W3MoRu2 (space group P4/mmm) by GGA-PBEsol → volume 15.0 Å³/atom
ZrSnS3Se (space group C2/m, monoclinic) by PET-OMAD-S (machine-learned potential) → volume 23.5 Å³/atom
Rb2PdF5 (space group P4/mmm), at 7.5 GPa by GGA-PBEsol → volume 15.5 Å³/atom
BN (space group P-6m2), +1% uniaxial strain along [0001] by r2SCAN+rVV10 → lattice constant a 2.500 Å, density 2.317 g/cm³, mean distance to the nearest neighbour 1.444 Å, shortest distance from B to its first shell of neighbours 1.444 Å, longest distance from B to its first shell of neighbours 1.444 Å, mean transverse strain 0.001 % [expt.: unstrained BN (hexagonal B12): density = 2.25 g/cm³ (X-ray density); unstrained BN (α, hexagonal, P-6m2): a = 2.504, c = 6.661 Å]
TiAs (space group P-6m2, hexagonal), -1% biaxial strain in the (0001) plane by GGA-PBEsol → volume 16.8 Å³/atom
half-Heusler TiPtSn (space group F-43m, cubic) by HSE06 → theoretical band gap 1.32 eV
LaGa2Ge2 (space group P-3m1, trigonal) by HSE06 → formation energy -0.48 eV/atom
ZrAgInAl (space group Pmmm, orthorhombic), on the lattice of ZrZnInAl by GGA-PBEsol → electron-phonon coupling constant λ 0.205, electrons' mean free path at 300 K 14.27 nm